With ωB97M-V//ωB97X-D3(BJ), we obtain for the gas-phase dissociation ZrCl3(OSiMe3)⁻ → ZrCl2(OSiMe3) + Cl⁻ (remark: not checked against measurements) a dissociation energy at 0 K of 2.57 eV.